Computed values

PW6B95-D3(BJ)//ωB97X-D3(BJ) run on the gas-phase abstraction SiH2Cl2 + NH2 → SiHCl2 + NH3 (remark: the same calculation in ωB97M-V missed its lab check on activation energies) finished: enthalpy of the doublet transition state relative to the separated reactants at 298 K = 5.7 kJ mol⁻¹
PBEsol on HSE06 geometries run on baddeleyite-type hafnia, Li in an interstitial position, charge 0, spin 1/2, about C1 symmetry, nucleus: Hf with 7 O at 2.07 to 2.25 Å, 3.22 Å from the atom with the most spin (remark: this charge is never the stable one) finished: atomic spin population (Voronoi partitioning) = 0.138 electrons